Formula	Symmetry	Theory	Result
AgSc(CO3)2	C2/c	r2SCAN	nearest neighbours (C–O) 1.25 Å; nearest neighbours (Sc–O) 2.08 Å; nearest neighbours (Ag–O) 2.23 Å
RhPt6Au	C2/m	r2SCAN	nearest neighbours (Pt–Pt) 2.75 Å; nearest neighbours (Rh–Pt) 2.75 Å; nearest neighbours (Pt–Au) 2.80 Å
CaLaRu2Ge2	P4mm	r2SCAN	unscreened plasma energy of free electrons 2.65 eV; lowest plasmon 14.28 eV; sunlight absorbed by an opaque piece 51 %; daylight through a 10 nm film 28 %; width of hyperbolic range 0.00 eV; mean interband ε2 from 800 to 2500 nm 19
MnCo2NiN	P4/mmm	r2SCAN	electrons per atom (filled shells, Mn 3d) 5.6; band centre from the Fermi level (filled shells, Mn 3d) -2.68 eV; electrons per atom (filled shells, Co 3d) 7.7; band centre from the Fermi level (filled shells, Co 3d) -2.45 eV; electrons per atom (filled shells, Ni 3d) 8.8; band centre from the Fermi level (filled shells, Ni 3d) -1.81 eV
YPt6Ga	P4/mmm	r2SCAN	mean Bader charge (Y) 1.80 e; mean Bader charge (Pt) -0.46 e; mean Bader charge (Ga) 0.98 e
BaMn2AsN2	P-1	r2SCAN	elastic constant (C44) 18.3 GPa; elastic constant (C55) 17.6 GPa; elastic constant (C66) 15.8 GPa; elastic constant (C14) -6.1 GPa; elastic constant (C15) 12.6 GPa; elastic constant (C16) 9.7 GPa
Ni3GeAs	Pmmn	r2SCAN	plasma frequency 4.44 eV; rms Fermi velocity 4.36 ×10⁵ m/s; resistivity times mean free path 11.9 ×10⁻¹⁶ Ω m²; lowest plasma frequency 3.62 eV; highest plasma frequency 5.52 eV; resistivity times mean free path along best axis 8.30 ×10⁻¹⁶ Ω m²
BaZn	Pm-3m	r2SCAN	states at the Fermi level per eV per atom of its element (Ba 5d) 0.91; states at the Fermi level per eV per atom of its element (Zn 3d) 0.005